r2SCAN meta-GGA run on GaAs (gallium arsenide) [F-43m, no. 216], ordered alloy with C on 1 of 8 Ga sites, neutral Ga7CAs8 supercell, space group F-43m, uniaxial tension along [111], all other stress components relaxed (remark: run without spin, though a magnetic state lies lower at the highest stress) finished: transverse strain ε_[1-10] under an applied tensile strain of 10.6% = -1.8 %, transverse strain ε_[1-10] under an applied tensile strain of 11.2% = -1.8 %